Calculated properties

compound & space group & case & experiment & method & remark & bulk modulus [GPa] \\
\hline
InB$_{3}$P$_{4}$ & #115 & - & - & PET-OMat-S (machine-learned potential) & - & 116 \\
rock-salt BaS & Fm-3m & at 1.5 GPa & BaS (Fm-3m) at ambient pressure: bulk modulus = 55.1 GPa (diamond-anvil powder XRD) & PET-OMAD-S (machine-learned potential) & - & 49 \\
IrCu & #123 & - & - & DFT (PBEsol) & - & 260 \\
InGa$_{2}$PBi$_{2}$ & #119 & - & - & PET-OMat-S (machine-learned potential) & - & 39 \\
hcp Cd & #194 & - & bulk modulus = 46.7 GPa (300 K) & DFT (PBEsol) & doubtful: the k-mesh, or the interpolation on it, may be too coarse & 59 \\
marcasite FeS$_{2}$ & - & - & bulk modulus = 146.5 GPa (marcasite, 298 K, DAC XRD compression) & DFT (PBEsol) & - & 174 \\
chalcopyrite InCuS$_{2}$ & - & - & bulk modulus = 71.1 GPa (chalcopyrite) & DFT (PBEsol) & - & 76 \\
rock-salt BaO & Fm-3m & - & bulk modulus = 72 GPa (rock salt, 280 K, adiabatic, Hill average of single-crystal constants, ultrasonic pulse) & DFT (PBEsol) & - & 78 \\
Si-I & - & - & bulk modulus = 97.7 GPa & DFT (PBEsol) & - & 94 \\
WHf$_{2}$CN$_{2}$ & #156 & - & - & DFT (PBEsol) & - & 291 \\
PdLi & #187 & - & - & PET-OMAD-S (machine-learned potential) & - & 92 \\
Ba2TeSe & P4/mmm & - & - & DFT (PBEsol) & - & 36 \\
AlBAs$_{2}$ & #160 & - & - & PET-OMAD-S (machine-learned potential) & - & 85 \\
rock-salt ScSe & Fm-3m & - & - & DFT (PBE) & - & 82 \\
Ta$_{2}$GeSi$_{3}$ & #99 & - & - & DFT (PBEsol) & - & 184 \\
2H-InAgO$_{2}$ & - & - & - & DFT (PBEsol) & - & 124 \\